Calculated properties

| formula | space group | system | theory | remark | result |
|---|---|---|---|---|---|
| Pd6MnMg | I4mm | (100) surface, 5.8 Å thick film | AM05 | - | D(E) averaged from about 0.2 eV below to about 0.2 eV above E_F 0.775 states/eV per atom; spin polarization ratio near the Fermi energy 11.72 %; largest atomic spin magnetic moment 4.093 μB |
| Co2AlSi | Fm-3m | (110) surface, 3.9 Å film | DFT-r2SCAN | - | D(E) averaged from about 0.2 eV below to about 0.2 eV above E_F 0.384 states/eV per atom; spin polarization ratio near the Fermi energy -17.62 %; largest atomic spin magnetic moment 1.124 μB |
| AlNi4Hf2Mg | P-3m1 | - | DFT-PBEsol | - | D(E) averaged from about 0.2 eV below to about 0.2 eV above E_F 0.639 states/eV per atom; G_VRH 60.96 GPa; E_VRH 161.2 GPa; C11 232.9 GPa; C12 109.3 GPa; C13 110.5 GPa |
| AlCo2Ta2 | P4/mbm | (100) surface, 13.6 Å thick film | r2SCAN+rVV10 | - | D(E) averaged from about 0.2 eV below to about 0.2 eV above E_F 0.709 states/eV per atom |
| Ru3Nb2Ti | P-3m1 | (11-20) surface, 4.4 Å thick film | DFT-HSE06 | - | D(E) averaged from about 0.2 eV below to about 0.2 eV above E_F 0.638 states/eV per atom |
| InAuMg | - | film with its surfaces parallel to the (110) planes, ~9 Å thick, outermost Au replaced by Cu | DFT-PBEsol | - | D(E) averaged from about 0.2 eV below to about 0.2 eV above E_F 0.375 states/eV per atom |
| BaAuIn2Ge | I4mm | (100) surface, 7.0 Å film | r2SCAN+SOC | - | D(E) averaged from about 0.2 eV below to about 0.2 eV above E_F 0.449 states/eV per atom |
| VScSb | - | film with its surfaces parallel to the (001) planes, approximately 13 Å thick, indexed in the unit cell of the ordered structure | BEEF-vdW | - | D(E) averaged from about 0.2 eV below to about 0.2 eV above E_F 0.834 states/eV per atom |
| Ir3Mn | Pm-3m | (111) surface, 4.4 Å thick film | DFT-r2SCAN | - | D(E) averaged from about 0.2 eV below to about 0.2 eV above E_F 0.766 states/eV per atom; spin polarization ratio near the Fermi energy 36.15 %; largest atomic spin magnetic moment 4.113 μB |
| Zn4AgPd5 | P4/mmm | - | AM05 | - | D(E) averaged from about 0.2 eV below to about 0.2 eV above E_F 0.240 states/eV per atom |
| AlCoTi | Cmcm | (110) surface, 10.9 Å thick film | optB86b-vdW | - | D(E) averaged from about 0.2 eV below to about 0.2 eV above E_F 0.955 states/eV per atom |
| Cu4Pt5W | P4/mmm | (101) surface, 10.9 Å thick film | r2SCAN+SOC | - | D(E) averaged from about 0.2 eV below to about 0.2 eV above E_F 0.707 states/eV per atom |
| Sc2SiTe | R-3m | (10-10) surface, 3.4 Å thick film | r2SCAN+SOC | - | D(E) averaged from about 0.2 eV below to about 0.2 eV above E_F 0.499 states/eV per atom |
| Ba2Au2Sn | Immm | (010) surface, 9.6 Å film | BEEF-vdW | doubtful | D(E) averaged from about 0.2 eV below to about 0.2 eV above E_F 0.359 states/eV per atom |
| CuGePSe | R3m | (11-20) surface, 13.4 Å thick film | DFT-PBEsol | - | D(E) averaged from about 0.2 eV below to about 0.2 eV above E_F 0.208 states/eV per atom |
| Zn4PtY5 | P4/mmm | (101) surface, 6.9 Å thick film | DFT-HSE06 | - | D(E) averaged from about 0.2 eV below to about 0.2 eV above E_F 0.768 states/eV per atom |